Relaxed structures from a DFT study of interstitial Au at the 90° Shockley partial in Si (Fd-3m)

They can include metastable forms and reference structures, such as a clean host or a free molecule. Learned potentials proposed many of the starting structures, and made any amorphous part.

The defect in the dipole's cell (AuSi576, net moment 1 μB), relaxed in r2SCAN:
577
Lattice="18.8433 -18.9121 -0.0004 21.0148 18.9121 -0.0003 0 0 15.3992" pbc="T T T"
Si 16.476 -12.985 0.041
Si 23.093 -12.99 0.043
Si 18.688 -12.197 0.036
Si 25.263 -12.153 0.037
Si 11.935 -9.852 0.03
Si 9.705 -5.794 0.046
Si 30.731 5.799 0.033
Si 32.964 6.664 0.044
Si 26.251 9.054 -0.002
Si 28.493 9.849 0.031
Si 15.169 12.18 0.033
Si 21.756 12.21 0.036
Si 17.349 12.998 0.036
Si 23.971 12.996 0.046
Si 21.025 -16.152 0.097
Si 16.614 -15.343 0.068
Si 7.475 -6.663 0.051
Si 9.694 -3.377 0.068
Si 31.802 -2.882 0.096
Si 5.072 -2.751 0.106
Si 35.437 2.757 0.065
Si 8.652 2.899 0.129
Si 30.76 3.394 0.062
Si 4.354 3.569 0.099
Si 17.259 15.347 0.084
Si 23.877 15.356 0.088
Si 19.435 16.158 0.091
Si 37.996 -0.394 0.163
Si 2.495 0.402 0.187
Si 35.757 0.403 0.208
Si 4.749 -0.394 0.258
Si 31.398 -0.602 0.463
Si 9.092 0.619 0.531
Si 11.358 0.63 1.426
Si 29.116 -0.516 1.522
Si 15.731 -0.397 1.691
Si 22.359 -0.391 1.75
Si 24.607 0.395 1.686
Si 26.45 -3.554 1.819
Si 13.143 -3.478 1.823
Si 19.882 -3.545 1.826
Si 28.67 -2.827 1.831
Si 15.441 -2.743 1.819
Si 22.113 -2.743 1.817
Si 17.99 0.395 1.754
Si 18.272 2.745 1.815
Si 24.883 2.744 1.791
Si 11.776 2.912 1.784
Si 20.506 3.55 1.827
Si 27.156 3.483 1.763
Si 13.988 3.6 1.803
Si 14.052 5.939 1.843
Si 15.304 -9.834 1.926
Si 21.955 -9.839 1.918
Si 28.524 -9.79 1.867
Si 17.533 -9.053 1.916
Si 24.151 -9.028 1.908
Si 30.739 -6.772 1.865
Si 17.555 -6.691 1.874
Si 24.171 -6.681 1.87
Si 13.082 -5.859 1.878
Si 19.785 -5.903 1.867
Si 26.38 -5.9 1.851
Si 32.118 2.681 1.946
Si 20.623 5.909 1.866
Si 27.32 5.857 1.88
Si 29.589 6.609 1.944
Si 16.256 6.709 1.865
Si 22.856 6.699 1.874
Si 9.69 6.805 1.861
Si 16.28 9.054 1.905
Si 22.895 9.062 1.915
Si 11.906 9.822 1.867
Si 25.128 9.845 1.928
Si 18.478 9.855 1.915
Si 17.723 -16.143 2.015
Si 19.915 -15.348 2.015
Si 13.119 -13.01 1.97
Si 19.799 -12.992 1.968
Si 15.34 -12.201 1.962
Si 21.995 -12.194 1.962
Si 10.814 -9.037 1.957
Si 10.825 -6.63 1.959
Si 32.918 -5.962 1.964
Si 6.319 -5.891 1.981
Si 32.863 -3.626 2.024
Si 6.248 -3.518 2.019
Si 35.014 -2.775 2.022
Si 8.467 -2.652 2.028
Si 5.448 2.768 2.035
Si 34.311 3.539 1.978
Si 7.574 3.664 2.041
Si 7.513 5.996 1.968
Si 29.607 9.02 1.957
Si 18.444 12.208 1.958
Si 25.107 12.215 1.965
Si 20.643 13.002 1.967
Si 20.543 15.357 2.012
Si 22.74 16.15 2.021
Si 1.428 -0.401 2.106
Si 39.039 0.408 2.098
Si 34.735 -0.427 2.156
Si 5.814 0.42 2.207
Si 32.481 0.31 2.296
Si 8.091 -0.313 2.39
Au 29.988 1.406 3.142
Si 12.368 -0.306 3.42
Si 27.713 0.175 3.545
Si 25.493 -0.498 3.64
Si 14.659 0.406 3.591
Si 25.346 -2.821 3.735
Si 12.021 -2.649 3.74
Si 19.059 -0.401 3.688
Si 21.309 0.406 3.694
Si 27.936 2.526 3.734
Si 14.991 2.75 3.719
Si 17.211 3.542 3.744
Si 10.775 3.761 3.735
Si 18.637 -9.849 3.846
Si 25.229 -9.82 3.838
Si 14.175 -9.051 3.847
Si 20.848 -9.062 3.838
Si 27.424 -9.042 3.794
Si 14.196 -6.67 3.807
Si 20.863 -6.71 3.798
Si 27.424 -6.721 3.778
Si 29.643 -6.042 3.78
Si 16.449 -5.904 3.795
Si 23.071 -5.92 3.791
Si 29.642 -3.735 3.76
Si 23.139 -3.578 3.752
Si 16.542 -3.541 3.751
Si 18.801 -2.753 3.751
Si 21.585 2.757 3.752
Si 23.844 3.547 3.753
Si 17.319 5.899 3.785
Si 23.958 5.909 3.797
Si 10.782 6.067 3.774
Si 12.999 6.747 3.772
Si 19.534 6.7 3.796
Si 26.214 6.674 3.81
Si 13.002 9.068 3.793
Si 19.57 9.058 3.835
Si 26.251 9.054 3.849
Si 15.198 9.845 3.834
Si 21.785 9.85 3.846
Si 21.024 -16.153 3.949
Si 16.591 -15.351 3.937
Si 16.469 -12.992 3.894
Si 23.091 -12.99 3.893
Si 18.681 -12.206 3.888
Si 25.262 -12.154 3.886
Si 11.937 -9.856 3.879
Si 7.475 -6.663 3.899
Si 9.705 -5.794 3.895
Si 9.695 -3.377 3.917
Si 31.755 -2.836 3.941
Si 31.057 3.435 3.934
Si 4.353 3.569 3.95
Si 30.717 5.805 3.887
Si 32.966 6.655 3.895
Si 28.493 9.849 3.88
Si 15.168 12.181 3.881
Si 21.756 12.21 3.886
Si 17.347 12.999 3.891
Si 23.971 12.996 3.896
Si 17.255 15.349 3.945
Si 23.876 15.356 3.939
Si 19.431 16.16 3.946
Si 5.072 -2.751 3.957
Si 37.974 -0.394 4.034
Si 2.495 0.402 4.039
Si 35.405 2.753 3.952
Si 8.651 2.899 3.978
Si 4.749 -0.394 4.108
Si 35.723 0.398 4.092
Si 31.286 -0.541 4.318
Si 9.093 0.62 4.38
Si 28.958 -0.639 5.338
Si 11.359 0.63 5.275
Si 15.731 -0.397 5.542
Si 22.346 -0.389 5.635
Si 17.989 0.395 5.608
Si 24.585 0.403 5.603
Si 11.776 2.912 5.633
Si 28.522 -9.79 5.716
Si 30.737 -6.777 5.714
Si 17.554 -6.693 5.727
Si 24.152 -6.704 5.722
Si 13.083 -5.859 5.728
Si 19.784 -5.904 5.72
Si 26.357 -5.938 5.703
Si 26.401 -3.605 5.67
Si 13.143 -3.477 5.673
Si 19.881 -3.545 5.684
Si 28.616 -2.925 5.667
Si 15.441 -2.743 5.67
Si 22.112 -2.744 5.679
Si 18.271 2.744 5.667
Si 24.923 2.75 5.689
Si 20.505 3.55 5.681
Si 27.221 3.501 5.738
Si 13.988 3.6 5.652
Si 14.052 5.939 5.692
Si 20.623 5.909 5.717
Si 27.327 5.874 5.735
Si 16.256 6.709 5.714
Si 22.856 6.7 5.728
Si 9.689 6.805 5.71
Si 11.906 9.818 5.716
Si 13.113 -13.013 5.832
Si 19.796 -12.996 5.82
Si 15.336 -12.204 5.814
Si 21.991 -12.201 5.813
Si 15.302 -9.836 5.778
Si 21.947 -9.849 5.769
Si 17.531 -9.055 5.767
Si 10.816 -9.034 5.805
Si 24.141 -9.044 5.76
Si 10.826 -6.628 5.808
Si 6.32 -5.892 5.83
Si 32.909 -5.949 5.8
Si 7.513 5.996 5.817
Si 29.594 6.617 5.812
Si 29.61 9.025 5.805
Si 16.279 9.054 5.753
Si 22.896 9.062 5.766
Si 25.128 9.845 5.779
Si 18.477 9.854 5.766
Si 18.444 12.207 5.81
Si 25.108 12.215 5.815
Si 20.642 13.002 5.817
Si 17.721 -16.144 5.874
Si 19.913 -15.35 5.868
Si 32.847 -3.608 5.859
Si 6.249 -3.518 5.868
Si 34.994 -2.758 5.873
Si 8.468 -2.652 5.877
Si 32.084 2.674 5.935
Si 5.449 2.768 5.885
Si 34.277 3.535 5.892
Si 7.574 3.664 5.889
Si 20.542 15.357 5.863
Si 22.739 16.15 5.872
Si 1.428 -0.402 5.959
Si 34.623 -0.414 6.025
Si 39.038 0.408 5.954
Si 5.815 0.421 6.056
Si 8.092 -0.313 6.238
Si 32.337 0.316 6.201
Si 12.369 -0.305 7.27
Si 27.993 0.304 7.311
Si 14.659 0.407 7.443
Si 19.048 -0.402 7.549
Si 25.708 -0.401 7.474
Si 27.423 -9.049 7.646
Si 20.879 -6.692 7.65
Si 27.422 -6.731 7.63
Si 29.642 -6.056 7.632
Si 16.447 -5.905 7.647
Si 23.092 -5.891 7.642
Si 29.643 -3.754 7.605
Si 16.539 -3.542 7.603
Si 23.186 -3.535 7.606
Si 18.797 -2.754 7.606
Si 25.405 -2.746 7.587
Si 12.022 -2.648 7.59
Si 21.291 0.408 7.564
Si 28.402 2.64 7.599
Si 14.99 2.751 7.57
Si 21.579 2.758 7.609
Si 17.211 3.542 7.595
Si 23.836 3.548 7.618
Si 10.775 3.762 7.583
Si 17.319 5.899 7.634
Si 23.961 5.91 7.65
Si 10.781 6.068 7.623
Si 12.998 6.747 7.622
Si 19.534 6.7 7.647
Si 13.001 9.068 7.643
Si 16.47 -12.988 7.747
Si 23.091 -12.993 7.744
Si 18.683 -12.201 7.739
Si 25.261 -12.158 7.737
Si 11.933 -9.854 7.731
Si 18.643 -9.842 7.698
Si 25.228 -9.825 7.69
Si 14.171 -9.052 7.698
Si 20.856 -9.05 7.689
Si 7.476 -6.662 7.749
Si 14.194 -6.671 7.659
Si 9.706 -5.794 7.745
Si 30.725 5.791 7.746
Si 26.218 6.678 7.667
Si 32.958 6.66 7.748
Si 19.57 9.058 7.685
Si 26.252 9.057 7.701
Si 21.785 9.85 7.696
Si 15.195 9.851 7.678
Si 28.495 9.851 7.73
Si 15.163 12.189 7.721
Si 21.756 12.21 7.736
Si 17.342 13.005 7.737
Si 23.972 12.996 7.746
Si 21.025 -16.154 7.8
Si 16.6 -15.346 7.799
Si 9.696 -3.377 7.766
Si 31.767 -2.872 7.81
Si 5.073 -2.751 7.805
Si 35.417 2.757 7.823
Si 8.652 2.899 7.826
Si 30.744 3.378 7.761
Si 4.354 3.567 7.8
Si 17.246 15.356 7.791
Si 23.878 15.355 7.788
Si 19.425 16.16 7.793
Si 37.955 -0.396 7.877
Si 2.499 0.402 7.888
Si 35.694 0.396 7.932
Si 4.752 -0.395 7.957
Si 31.318 -0.593 8.205
Si 9.093 0.62 8.228
Si 29.054 -0.611 9.148
Si 11.357 0.631 9.123
Si 15.727 -0.396 9.396
Si 24.652 0.404 9.421
Si 26.429 -3.583 9.515
Si 13.142 -3.476 9.524
Si 19.89 -3.542 9.533
Si 28.644 -2.895 9.502
Si 15.44 -2.742 9.522
Si 22.125 -2.737 9.527
Si 22.392 -0.387 9.47
Si 17.983 0.397 9.466
Si 18.269 2.746 9.52
Si 24.966 2.748 9.522
Si 11.773 2.913 9.483
Si 27.275 3.479 9.529
Si 13.984 3.603 9.501
Si 20.503 3.552 9.536
Si 14.05 5.942 9.543
Si 15.298 -9.84 9.628
Si 21.952 -9.843 9.619
Si 28.523 -9.794 9.568
Si 17.529 -9.056 9.617
Si 24.147 -9.035 9.61
Si 30.738 -6.784 9.567
Si 17.557 -6.693 9.577
Si 24.164 -6.692 9.571
Si 13.082 -5.857 9.579
Si 19.788 -5.901 9.57
Si 26.369 -5.921 9.55
Si 20.624 5.91 9.568
Si 27.339 5.86 9.581
Si 16.254 6.712 9.56
Si 22.858 6.701 9.579
Si 9.69 6.802 9.561
Si 16.277 9.057 9.598
Si 22.896 9.063 9.617
Si 11.906 9.813 9.569
Si 25.129 9.847 9.63
Si 18.476 9.857 9.613
Si 17.728 -16.143 9.727
Si 19.919 -15.348 9.72
Si 13.102 -13.02 9.678
Si 19.799 -12.993 9.669
Si 15.328 -12.21 9.664
Si 21.994 -12.196 9.663
Si 10.816 -9.03 9.657
Si 10.826 -6.625 9.659
Si 32.915 -5.971 9.658
Si 6.321 -5.891 9.679
Si 32.855 -3.639 9.72
Si 6.25 -3.518 9.717
Si 34.99 -2.757 9.725
Si 8.469 -2.652 9.727
Si 31.971 2.656 9.723
Si 5.453 2.767 9.733
Si 34.197 3.521 9.712
Si 7.577 3.663 9.739
Si 7.514 5.994 9.668
Si 29.599 6.625 9.657
Si 29.611 9.029 9.657
Si 18.442 12.21 9.655
Si 25.108 12.216 9.665
Si 20.641 13.003 9.665
Si 20.541 15.358 9.71
Si 22.739 16.149 9.719
Si 1.426 -0.402 9.801
Si 39.036 0.408 9.792
Si 34.63 -0.41 9.885
Si 5.819 0.42 9.905
Si 8.095 -0.313 10.088
Si 32.344 0.317 10.067
Si 12.363 -0.305 11.119
Si 28.051 0.312 11.154
Si 25.75 -0.393 11.314
Si 14.65 0.408 11.291
Si 25.423 -2.737 11.433
Si 12.019 -2.648 11.44
Si 19.069 -0.399 11.392
Si 21.324 0.408 11.4
Si 28.401 2.655 11.448
Si 14.983 2.752 11.418
Si 17.2 3.547 11.441
Si 10.775 3.761 11.435
Si 18.644 -9.841 11.546
Si 25.231 -9.82 11.539
Si 14.172 -9.05 11.548
Si 20.858 -9.047 11.538
Si 27.426 -9.043 11.495
Si 14.196 -6.67 11.508
Si 20.885 -6.688 11.499
Si 27.427 -6.723 11.479
Si 29.645 -6.042 11.48
Si 16.45 -5.903 11.496
Si 23.099 -5.884 11.491
Si 29.65 -3.737 11.452
Si 16.544 -3.54 11.452
Si 23.2 -3.528 11.453
Si 18.805 -2.751 11.453
Si 21.6 2.759 11.45
Si 23.866 3.546 11.453
Si 17.315 5.904 11.482
Si 23.968 5.909 11.497
Si 10.781 6.066 11.475
Si 12.998 6.748 11.475
Si 19.531 6.703 11.494
Si 26.224 6.673 11.51
Si 13 9.069 11.498
Si 19.568 9.06 11.533
Si 26.255 9.054 11.549
Si 15.199 9.84 11.531
Si 21.784 9.852 11.544
Si 21.037 -16.152 11.646
Si 16.576 -15.348 11.634
Si 16.47 -12.989 11.593
Si 23.094 -12.99 11.593
Si 18.683 -12.2 11.587
Si 25.264 -12.154 11.587
Si 11.933 -9.853 11.58
Si 7.475 -6.66 11.599
Si 9.705 -5.792 11.595
Si 9.694 -3.376 11.616
Si 35.379 2.758 11.647
Si 30.739 3.378 11.612
Si 4.363 3.57 11.648
Si 30.724 5.793 11.592
Si 32.957 6.66 11.597
Si 28.494 9.854 11.58
Si 15.171 12.172 11.575
Si 21.756 12.211 11.584
Si 17.345 13.002 11.587
Si 23.972 12.996 11.595
Si 17.251 15.354 11.637
Si 23.878 15.355 11.637
Si 19.428 16.16 11.641
Si 31.781 -2.879 11.662
Si 5.074 -2.752 11.654
Si 37.972 -0.393 11.721
Si 2.502 0.402 11.731
Si 8.652 2.898 11.678
Si 4.754 -0.395 11.804
Si 35.72 0.403 11.775
Si 31.345 -0.599 12.066
Si 9.092 0.619 12.081
Si 29.081 -0.6 13.017
Si 11.356 0.63 12.976
Si 15.726 -0.396 13.238
Si 22.41 -0.385 13.315
Si 17.982 0.397 13.3
Si 24.679 0.403 13.267
Si 11.774 2.912 13.335
Si 28.523 -9.79 13.418
Si 30.735 -6.767 13.422
Si 17.56 -6.691 13.425
Si 24.168 -6.687 13.42
Si 13.082 -5.857 13.427
Si 19.792 -5.899 13.419
Si 26.374 -5.914 13.4
Si 26.438 -3.575 13.366
Si 13.141 -3.476 13.372
Si 19.896 -3.54 13.38
Si 28.654 -2.882 13.355
Si 15.438 -2.742 13.367
Si 22.133 -2.734 13.374
Si 18.263 2.747 13.358
Si 24.968 2.749 13.373
Si 27.277 3.482 13.382
Si 13.986 3.601 13.353
Si 20.495 3.553 13.366
Si 14.051 5.94 13.394
Si 20.622 5.911 13.413
Si 27.339 5.861 13.431
Si 16.255 6.711 13.414
Si 22.856 6.702 13.422
Si 9.69 6.805 13.412
Si 11.903 9.826 13.422
Si 13.107 -13.018 13.525
Si 19.802 -12.99 13.517
Si 15.332 -12.208 13.512
Si 21.996 -12.194 13.511
Si 15.301 -9.838 13.477
Si 21.955 -9.84 13.467
Si 17.532 -9.053 13.466
Si 10.816 -9.03 13.506
Si 24.149 -9.031 13.459
Si 10.826 -6.625 13.508
Si 32.922 -5.981 13.506
Si 6.32 -5.891 13.53
Si 7.514 5.996 13.518
Si 29.598 6.629 13.503
Si 29.611 9.031 13.505
Si 16.279 9.055 13.454
Si 22.895 9.064 13.464
Si 25.128 9.845 13.476
Si 18.477 9.854 13.463
Si 18.445 12.207 13.504
Si 25.107 12.216 13.514
Si 20.643 13.001 13.514
Si 17.736 -16.141 13.554
Si 19.924 -15.345 13.557
Si 32.871 -3.654 13.564
Si 6.248 -3.518 13.568
Si 35.001 -2.76 13.572
Si 8.467 -2.652 13.578
Si 1.437 -0.401 13.647
Si 39.054 0.411 13.634
Si 31.98 2.658 13.567
Si 5.451 2.768 13.585
Si 34.204 3.524 13.559
Si 7.576 3.664 13.591
Si 20.544 15.356 13.558
Si 22.741 16.149 13.568
Si 34.666 -0.409 13.72
Si 5.814 0.42 13.756
Si 8.091 -0.314 13.939
Si 32.397 0.323 13.9
Si 12.367 -0.306 14.97
Si 28.066 0.317 15.028
Si 14.658 0.406 15.141
Si 19.053 -0.402 15.229
Si 25.76 -0.394 15.173
Si 21.3 0.405 15.228
Si 27.427 -9.038 15.345
Si 20.886 -6.687 15.348
Si 27.428 -6.717 15.33
Si 29.641 -6.018 15.338
Si 16.448 -5.904 15.343
Si 23.101 -5.882 15.34
Si 29.653 -3.705 15.318
Si 16.54 -3.541 15.298
Si 23.201 -3.527 15.303
Si 18.797 -2.753 15.296
Si 25.426 -2.734 15.284
Si 12.021 -2.649 15.29
Si 28.404 2.658 15.303
Si 14.99 2.75 15.269
Si 21.566 2.757 15.284
Si 17.21 3.543 15.292
Si 23.815 3.547 15.273
Si 10.775 3.762 15.285
Si 17.319 5.9 15.334
Si 23.958 5.909 15.342
Si 10.781 6.067 15.324
Si 12.998 6.748 15.323
Si 19.534 6.701 15.344
Si 13.002 9.069 15.344
Si 18.647 -9.838 15.395
Si 25.232 -9.818 15.388
Si 14.173 -9.049 15.397
Si 20.861 -9.044 15.387
Si 14.195 -6.67 15.356
Si 26.217 6.673 15.355
Si 19.569 9.059 15.384
Si 15.198 9.845 15.385
Si 21.785 9.851 15.394
